{"compound": "Mg4CsP3", "space_group": "P4/mmm, no. 123", "method": "r²SCAN", "shear modulus μ [GPa]": 22, "Young modulus [GPa]": 53.9}
{"compound": "Ge7SiO16", "space_group": "P2, no. 3", "method": "r²SCAN", "shear modulus μ [GPa]": 27, "Young modulus [GPa]": 56}
{"compound": "Mo14Rb4N21", "space_group": "P-6, no. 174", "method": "PBEsol", "shear modulus μ [GPa]": 54, "Young modulus [GPa]": 146}
{"compound": "Ga6Ba4As12Te", "space_group": "I-43m, no. 217", "method": "r2SCAN+rVV10", "shear modulus μ [GPa]": 29, "Young modulus [GPa]": 73}
{"compound": "CoSe2 (cobalt diselenide)", "space_group": "P-3m1, no. 164", "method": "r²SCAN", "shear modulus μ [GPa]": 22, "Young modulus [GPa]": 59}
{"compound": "AlInMgSiO6", "space_group": "P21, no. 4", "method": "r²SCAN", "shear modulus μ [GPa]": 132, "Young modulus [GPa]": 334}
{"compound": "Co2MgCa2Si2", "space_group": "I4/mmm, no. 139", "method": "r2SCAN+rVV10", "shear modulus μ [GPa]": 51, "Young modulus [GPa]": 121}
{"compound": "GaInAs2", "space_group": "Pna21, no. 33", "method": "r²SCAN", "shear modulus μ [GPa]": 36, "Young modulus [GPa]": 92}
{"compound": "IrCuO2", "space_group": "P63/mmc, no. 194", "method": "r2SCAN+U", "shear modulus μ [GPa]": 41, "Young modulus [GPa]": 115}
{"compound": "Ti4C3N", "space_group": "I4/mmm", "method": "r²SCAN", "shear modulus μ [GPa]": 212, "Young modulus [GPa]": 506}
{"compound": "SnMn", "space_group": "Pnma, no. 62", "method": "r²SCAN", "shear modulus μ [GPa]": 21, "Young modulus [GPa]": 56}
{"compound": "CaSi7N10", "space_group": "Pc, no. 7", "method": "r²SCAN", "shear modulus μ [GPa]": 96, "Young modulus [GPa]": 242}
{"compound": "PbInNb16Si6C8", "space_group": "P-6m2, no. 187", "method": "r²SCAN", "shear modulus μ [GPa]": 100, "Young modulus [GPa]": 257}
{"compound": "In10Nb3Hf", "space_group": "Amm2, no. 38", "method": "r²SCAN", "shear modulus μ [GPa]": 58, "Young modulus [GPa]": 144}
{"compound": "Al3CuPN5", "space_group": "P21, no. 4", "method": "r2SCAN+rVV10", "shear modulus μ [GPa]": 120, "Young modulus [GPa]": 305}
{"compound": "Nb2Sc6C7", "space_group": "Fm-3m, no. 225", "method": "r²SCAN", "shear modulus μ [GPa]": 130, "Young modulus [GPa]": 315}
{"compound": "Ga2IrTa7", "space_group": "P2/m, no. 10", "method": "r²SCAN", "shear modulus μ [GPa]": 96, "Young modulus [GPa]": 251}
{"compound": "BaSrCoUO6", "space_group": "P21", "method": "r2SCAN+U", "shear modulus μ [GPa]": 47, "Young modulus [GPa]": 124}
{"compound": "Mg8Bi2O11", "space_group": "C2, no. 5", "method": "r2SCAN+U", "shear modulus μ [GPa]": 71, "Young modulus [GPa]": 170}
{"compound": "ZnCs2Te2", "space_group": "P42/mcm, no. 132", "method": "PBEsol", "shear modulus μ [GPa]": 7, "Young modulus [GPa]": 17}
{"compound": "Al9Co2Cs", "space_group": "P6/mmm, no. 191", "method": "r²SCAN", "shear modulus μ [GPa]": 51, "Young modulus [GPa]": 126}
{"compound": "half-Heusler NiMgSb", "method": "r²SCAN", "shear modulus μ [GPa]": 51, "Young modulus [GPa]": 128}
{"compound": "Hf5C4N", "space_group": "Immm", "method": "r²SCAN", "shear modulus μ [GPa]": 205, "Young modulus [GPa]": 484}
{"compound": "Pt2Fe4Y", "space_group": "P42/mnm, no. 136", "method": "r²SCAN", "shear modulus μ [GPa]": 47, "Young modulus [GPa]": 127}
{"compound": "Ga2IrLa6", "space_group": "P-62m, no. 189", "method": "PBEsol", "shear modulus μ [GPa]": 13, "Young modulus [GPa]": 35}
{"compound": "Pd2Ru2Ti3", "space_group": "I4/mmm, no. 139", "method": "r²SCAN", "shear modulus μ [GPa]": 81, "Young modulus [GPa]": 215}
{"compound": "Sn2CaSb2", "space_group": "R-3m, no. 166", "method": "r2SCAN+rVV10", "shear modulus μ [GPa]": 29.8, "Young modulus [GPa]": 72.5}
{"compound": "AgLa2LiTe4", "space_group": "P-4, no. 81", "method": "r2SCAN+rVV10", "shear modulus μ [GPa]": 15, "Young modulus [GPa]": 41}
{"compound": "Al5Ni4S", "space_group": "I4/mmm, no. 139", "method": "r²SCAN", "shear modulus μ [GPa]": 38, "Young modulus [GPa]": 89}
{"compound": "ScErS3", "space_group": "Pnma, no. 62", "method": "r²SCAN", "shear modulus μ [GPa]": 39, "Young modulus [GPa]": 102}
{"compound": "NaKTe", "space_group": "Pnma, no. 62", "method": "r2SCAN+rVV10", "shear modulus μ [GPa]": 12, "Young modulus [GPa]": 30}
{"compound": "Ti6O7", "space_group": "P3121, no. 152", "method": "r²SCAN", "shear modulus μ [GPa]": 104, "Young modulus [GPa]": 269}